GaSe in P63/mmc, cleavage on the (0001) plane, β-GaS-type structure, cut between atomic planes 3.31 Å apart, with Se outermost on both sides
functional: r2SCAN+rVV10
longitudinal elastic stiffness along the plane's normal: 35 GPa